Calculated properties

Compound  Space group  System  Theory  μ(Sc) [Bohr magnetons]  Relaxation volume ΔV_rel [Å^3]  Shortest scandium-zirconium distance [Å]
Zr  P63/mmc  Sc on Zr's site  r2SCAN meta-GGA  0  0.0  3.19